First-principles data

OH-terminated m-HfO2(-111) (terminal OH: 2.3 nm⁻², bridging OH: 2.3 nm⁻²), Cl atom (in AlClHO; bonded to Al) of the adsorbed product of the step O-AlMeCl* + H2O → O-AlCl(OH)* + CH4 (earlier: AlMe2Cl monomer binds at O-H and loses Me as CH4), coverage 0.76 × 10¹⁴ cm⁻² | PBEsol ΔSCF on r2SCAN+rVV10 geometries (remark: not checked against measurements; the product may have lower forms) | ΔEB(Cl 2p3/2) relative to gaseous Me2AlCl, Cl bonded to Al: -0.90 eV